Calculated properties

* WTiC₂ (P6̄): DFT (PBEsol) bulk modulus 276 GPa
* LiFeTi₂O₆ (R3): rigid-ion Morse (force field) (remark: not the ground state; without LO-TO splitting) top optical phonon 832 cm⁻¹
* Ru₂Ir₂Co (Immm): hybrid DFT (HSE06) net moment 0.72 μB per atom
* Ca₃Ga₂O₆ (I4/mmm), under 6 GPa pressure: hybrid DFT (HSE06) calculated smallest direct gap 4.410 eV
* KLiS (P6̄m2): DFT (PBEsol) static permittivity 8.0
* Hf2VMo2 (R-3m): vdW-DF3-opt2 density of states within about 0.2 eV of the Fermi level 1.116 states/eV per atom
* Nb₄RuAlN₂ (P6̄m2): DFT (LDA) density of states within about 0.2 eV of the Fermi level 0.525 states/eV per atom
* Sn₄BN₃ (Pm3̄m): DFT (PBEsol) Poisson's ratio (Hill average) 0.256, longitudinal speed of sound in a polycrystal 5.803 km/s, transverse speed of sound in a polycrystal 3.322 km/s, elastic Debye temperature 458.2 K